Simulation summary

AM05 gives TiVO4 (Pnc2) (remark: doubtful: it includes the strain energy of another functional's geometry) a ΔH$_{f}$ of -2.64 eV per atom.
SevenNet-l3i5 (machine-learned potential) gives neutral antisite chromium on the zirconium sublattice (Cr$_\text{Zr}$) in HfZrCrN$_{3}$ (P3m1) (24-atom supercell, referenced to the pure elements) a formation enthalpy of 2.37 eV.